DFT results

When wittichenite (BiCu3S3) is calculated with r2SCAN meta-GGA, the electron effective mass mn* (density of states) is 2.9 m_e, the effective density of states for electrons at room temperature is 1.2e+20 cm^-3, the energy separation to the next conduction band is 0.00 eV, the hole effective mass is 1.2 m_e, the m*_DOS,h is 1.6 m_e and the effective valence band density of states (300 K) is 5.1e+19 cm^-3.

When TlSO2Cl (No. 4) is calculated with r2SCAN+rVV10, the electron effective mass mn* (density of states) is 4.6 m_e, the effective density of states for electrons at room temperature is 2.5e+20 cm^-3, the energy separation to the next conduction band is 0.09 eV, the hole effective mass is 2.7 m_e, the m*_DOS,h is 5.5 m_e and the effective valence band density of states (300 K) is 3.3e+20 cm^-3.

We ran r2SCAN meta-GGA on ScMo2O7F (No. 13) and found that its electron effective mass mn* (density of states) is 3.0 m_e, its effective density of states for electrons at room temperature is 1.3e+20 cm^-3, its energy separation to the next conduction band is 0.12 eV, its hole effective mass is 2.2 m_e, its m*_DOS,h is 4.4 m_e and its effective valence band density of states (300 K) is 2.3e+20 cm^-3.

When KBa2PaS5 (No. 71) is calculated with r2SCAN+rVV10, the electron effective mass mn* (density of states) is 6.8 m_e, the effective density of states for electrons at room temperature is 4.4e+20 cm^-3, the energy separation to the next conduction band is 0.01 eV, the hole effective mass is 1.4 m_e, the m*_DOS,h is 3.7 m_e and the effective valence band density of states (300 K) is 1.8e+20 cm^-3.

We ran r2SCAN meta-GGA on K2Cr2TiS6 (No. 12) and found that its electron effective mass mn* (density of states) is 6.4 m_e, its effective density of states for electrons at room temperature is 4.1e+20 cm^-3, its spacing of the two lowest conduction bands in the spin channel of the CBM is 0.00 eV, its hole effective mass is 1.2 m_e, its m*_DOS,h is 2.5 m_e and its effective valence band density of states (300 K) is 9.8e+19 cm^-3.

We ran r2SCAN+rVV10 on orthorhombic Sb2Se3 (Pnma) and found that its electron effective mass mn* (density of states) is 0.18 m_e, its effective density of states for electrons at room temperature is 1.9e+18 cm^-3, its energy separation to the next conduction band is 0.40 eV, its hole effective mass is 0.74 m_e, its m*_DOS,h is 0.82 m_e and its effective valence band density of states (300 K) is 1.9e+19 cm^-3.

We ran r2SCAN meta-GGA on MgGa2SnO6 (R3) and found that its electron effective mass mn* (density of states) is 0.27 m_e, its effective density of states for electrons at room temperature is 3.6e+18 cm^-3, its energy separation to the next conduction band is 3.49 eV, its hole effective mass is 2.7 m_e, its m*_DOS,h is 8.0 m_e and its effective valence band density of states (300 K) is 5.7e+20 cm^-3.

When CsAuF6 (No. 148) is calculated with r2SCAN meta-GGA, the electron effective mass mn* (density of states) is 18 m_e, the effective density of states for electrons at room temperature is 2e+21 cm^-3, the energy separation to the next conduction band is 0.00 eV, the hole effective mass is 8.5 m_e, the m*_DOS,h is 19 m_e and the effective valence band density of states (300 K) is 2.1e+21 cm^-3.

When C11H10BrF3N2O3S (P-1) is calculated with r2SCAN+rVV10, the electron effective mass mn* (density of states) is 6.3 m_e, the effective density of states for electrons at room temperature is 4e+20 cm^-3, the energy separation to the next conduction band is 0.04 eV, the m*_DOS,h is 25 m_e, the effective valence band density of states (300 K) is 3.1e+21 cm^-3 and the valence-band separation Ev1 − Ev2 is 0.01 eV.

When Tl3Ac2PuS6 (No. 12) is calculated with r2SCAN+rVV10, the electron effective mass mn* (density of states) is 13 m_e, the effective density of states for electrons at room temperature is 1.2e+21 cm^-3, the spacing of the two lowest conduction bands in the spin channel of the CBM is 0.06 eV, the m*_DOS,h is 19 m_e, the effective valence band density of states (300 K) is 2.1e+21 cm^-3 and the energy separation to the next valence band of the same spin is 0.14 eV.

We ran r2SCAN+rVV10 on PbGe3Br8 (No. 166) and found that its electron effective mass mn* (density of states) is 0.54 m_e, its effective density of states for electrons at room temperature is 9.9e+18 cm^-3, its energy separation to the next conduction band is 0.87 eV, its hole effective mass is 1.8 m_e, its m*_DOS,h is 5.1 m_e and its effective valence band density of states (300 K) is 2.9e+20 cm^-3.

When Tl3AgTe2 (P21/c) is calculated with r2SCAN+rVV10, the electron effective mass mn* (density of states) is 0.20 m_e, the effective density of states for electrons at room temperature is 2.2e+18 cm^-3, the energy separation to the next conduction band is 0.38 eV, the hole effective mass is 0.68 m_e, the m*_DOS,h is 1.3 m_e and the effective valence band density of states (300 K) is 3.7e+19 cm^-3.

We ran r2SCAN meta-GGA on AcAg2O4 (No. 15) and found that its electron effective mass mn* (density of states) is 3.4 m_e, its effective density of states for electrons at room temperature is 1.6e+20 cm^-3, its spacing of the two lowest conduction bands in the spin channel of the CBM is 0.13 eV, its hole effective mass is 14 m_e, its m*_DOS,h is 14 m_e and its effective valence band density of states (300 K) is 1.4e+21 cm^-3.

We ran r2SCAN meta-GGA on Bi2W2O9 (No. 60) and found that its electron effective mass mn* (density of states) is 4.1 m_e, its effective density of states for electrons at room temperature is 2.1e+20 cm^-3, its energy separation to the next conduction band is 0.00 eV, its hole effective mass is 3.1 m_e, its m*_DOS,h is 4.4 m_e and its effective valence band density of states (300 K) is 2.3e+20 cm^-3.

We ran r2SCAN+U+rVV10 on RbHgMnCl5 (No. 15) and found that its electron effective mass mn* (density of states) is 0.73 m_e, its effective density of states for electrons at room temperature is 1.6e+19 cm^-3, its spacing of the two lowest conduction bands in the spin channel of the CBM is 0.31 eV, its hole effective mass is 3.1 m_e, its m*_DOS,h is 3.7 m_e and its effective valence band density of states (300 K) is 1.8e+20 cm^-3.

When YTi(PO4)2 (No. 5) is calculated with r2SCAN+U, the electron effective mass mn* (density of states) is 6.7 m_e, the effective density of states for electrons at room temperature is 4.3e+20 cm^-3, the spacing of the two lowest conduction bands in the spin channel of the CBM is 0.15 eV, the energy separation to the opposite-spin conduction band minimum is 0.62 eV, the hole effective mass is 7.2 m_e and the m*_DOS,h is 7.5 m_e.

When CoTaTe2 (P3m1) is calculated with r2SCAN+rVV10, the electron effective mass mn* (density of states) is 3.9 m_e, the effective density of states for electrons at room temperature is 1.9e+20 cm^-3, the energy separation to the next conduction band is 1.16 eV, the hole effective mass is 1.3 m_e, the m*_DOS,h is 2.6 m_e and the effective valence band density of states (300 K) is 1e+20 cm^-3.

When HgCo(SeCN)4 (No. 82) is calculated with r2SCAN meta-GGA, the electron effective mass mn* (density of states) is 6.5 m_e, the effective density of states for electrons at room temperature is 4.2e+20 cm^-3, the spacing of the two lowest conduction bands in the spin channel of the CBM is 0.02 eV, the energy separation to the opposite-spin conduction band minimum is 0.55 eV, the hole effective mass is 4.6 m_e and the m*_DOS,h is 5.7 m_e.

When KRhTeO6 (P312) is calculated with r2SCAN meta-GGA, the electron effective mass mn* (density of states) is 12 m_e, the effective density of states for electrons at room temperature is 1e+21 cm^-3, the spacing of the two lowest conduction bands in the spin channel of the CBM is 0.08 eV, the hole effective mass is 6.3 m_e, the m*_DOS,h is 5.5 m_e and the effective valence band density of states (300 K) is 3.2e+20 cm^-3.

When N-melilite (Y2Si3O3N4) is calculated with r2SCAN meta-GGA, the electron effective mass mn* (density of states) is 0.72 m_e, the effective density of states for electrons at room temperature is 1.5e+19 cm^-3, the energy separation to the next conduction band is 0.43 eV, the hole effective mass is 1.8 m_e, the m*_DOS,h is 1.9 m_e and the effective valence band density of states (300 K) is 6.4e+19 cm^-3.

When RbSi (No. 218) is calculated with r2SCAN meta-GGA, the electron effective mass mn* (density of states) is 3.7 m_e, the effective density of states for electrons at room temperature is 1.7e+20 cm^-3, the energy separation to the next conduction band is 0.00 eV, the hole effective mass is 2.0 m_e, the m*_DOS,h is 7.3 m_e and the effective valence band density of states (300 K) is 5e+20 cm^-3.

We ran r2SCAN meta-GGA on MgSO4 (No. 82) and found that its electron effective mass mn* (density of states) is 0.60 m_e, its effective density of states for electrons at room temperature is 1.2e+19 cm^-3, its energy separation to the next conduction band is 3.05 eV, its hole effective mass is 26 m_e, its m*_DOS,h is 28 m_e and its effective valence band density of states (300 K) is 3.7e+21 cm^-3.

We ran r2SCAN meta-GGA on Sr2LaGa11O20 (Cm) and found that its electron effective mass mn* (density of states) is 0.35 m_e, its effective density of states for electrons at room temperature is 5.1e+18 cm^-3, its energy separation to the next conduction band is 1.55 eV, its hole effective mass is 5.3 m_e, its m*_DOS,h is 8.6 m_e and its effective valence band density of states (300 K) is 6.3e+20 cm^-3.

We ran r2SCAN meta-GGA on Fr2TcF7 (C2/c) and found that its electron effective mass mn* (density of states) is 25 m_e, its effective density of states for electrons at room temperature is 3.1e+21 cm^-3, its spacing of the two lowest conduction bands in the spin channel of the CBM is 0.05 eV, its m*_DOS,h is 26 m_e, its effective valence band density of states (300 K) is 3.2e+21 cm^-3 and its energy separation to the next valence band of the same spin is 0.07 eV.